{"compound": "CuAl", "space_group": "P4mm", "method": "mBEEF", "density of states within about 0.2 eV of the Fermi level [states/eV per atom]": 0.297}
{"compound": "intermetallic KSr4", "space_group": "R-3m, No. 166", "method": "PET-OMAD-S (machine-learned potential)", "elastic constant C11 [GPa]": 19.76, "elastic constant C12 [GPa]": 6.71, "elastic constant C13 [GPa]": 3.14, "elastic constant C33 [GPa]": 22.58, "elastic constant C44 [GPa]": 3.37}